Simulation summary

- Sc₂PBi [#166]: PBEsol Debye temperature (elastic) 242.4 K
- hexagonal NbB₂: r2SCAN density of states N(E) averaged over approximately EF ± 0.4 eV 0.316 states/eV per atom
- Sn2SSe2Te [C2/m], neutral Se vacancy, 24-atom cell: vdW-DF2 calculated gap between the highest occupied and lowest unoccupied levels 0.000 eV
- In₅GaP₂As₄ [#156], In(P) (q = 0) (next to 4 In), 36-atom cell: HSE12s (remark: doubtful: the moment doesn't fit the electron count, so bands are partly filled on this k-mesh) calculated gap between the highest occupied and lowest unoccupied levels 0.000 eV, total magnetization of the cell 1 μB, highest spin magnetic moment among all atomic sites 0.121 μB
- CdZrF₆ [#225], (001) facet, 8.4 Å film: WC conduction band minimum below the vacuum level 4.22 eV
- Co₄InSe₈ [#216], Va(Co) (q = 0), 26-atom cell, from the pure elements: PBEsol energy of formation 2.09 eV
- Ag₁₂Sn₂BiSb [#139]: TPSS (remark: doubtful: it includes the strain energy of another functional's geometry) formation energy -0.01 eV atom⁻¹
- IrBiO₄, thin (001)-oriented layer, about 7 Å thick (on the ordered crystal's own axes), with P for the outermost Bi: HSE06 calculated E_gap 0.61 eV
- LaRhGa₄Si₂ [#123]: r2SCAN formation energy -0.54 eV atom⁻¹
- V4Mo3 [R-3m]: PBEsol (remark: without LO-TO splitting) maximum zone-center phonon frequency (no LO-TO splitting) 288 cm^-1
- BaSrBiSbO₆ [#146], Ge(Bi), 1 in 4: PBEsol (remark: doubtful) total magnetization of the cell 0.481 μB, highest spin magnetic moment among all atomic sites 0.091 μB
- CoTe₂ [#12], (110) facet, 10.0 Å film: HSE12s vacuum work function 4.96 eV
- CsAcSSe [#160]: HSE06 volume per atom 37.0 A^3/atom
- LiCrSe₂ [#164], (101̄0) facet, 9.5 Å film: HSE06 average nearest-neighbor distance 2.538 Å, film thickness t from the outermost nuclear positions 8.375 Å, min. internuclear distance 2.449 Å
- Nb₃WCN₃ [#156], B(N) (site 1 of 3), 1 in 12: HSE06 substitution energy 3.46 eV
- RbFeGaF₆ [#149], Va(F) (q = 0), 27-atom cell: PBEsol total magnetization of the cell 13 μB, highest spin magnetic moment among all atomic sites 3.663 μB
- AgCu₂BiF₈ [#82], Va(Cu) (q = 0) (site 1 of 2), 24-atom cell, from the pure elements: LDA (remark: doubtful: it includes the strain energy of another functional's geometry) energy of formation 2.07 eV
- InAl3As4 [P3m1], (11-20) surface, 4.1 Å film: N12-SX ionization energy 5.94 eV
- Ti₃SiC [#62]: PBEsol formation energy -0.89 eV atom⁻¹
- BaNiAuP [P4/nmm], (101) surface, 7.3 Å film: PBEsol+DMFT largest persistent d-electron local moment in the paramagnet 0.114 μB, instantaneous d-shell moment (maximum over sites) 0.977 μB, quasiparticle mass enhancement factor m*/mb 1.194
- NaSrCuF6 [P312], neutral Cu interstitial, 27-atom cell: HSE06 (remark: doubtful) calculated largest Eg near the Fermi energy 2.551 eV
- ZrCu₆Ga₆ [#71]: MACE-MPA-0 (machine-learned potential) formation energy -0.25 eV atom⁻¹
- Ba3Au2Ge4 [C2/m], neutral He interstitial, 27-atom cell, from the pure elements: PBEsol energy of formation 0.72 eV
- ScTiCu₄GaAl [#123], Zn(Cu), 1 in 16: HSE06 density of states N(E) averaged over approximately EF ± 0.4 eV 0.231 states/eV per atom